DFT results

[r²SCAN] MgYPt4Al2 (R-3m): V/N = 17.0 Å³/atom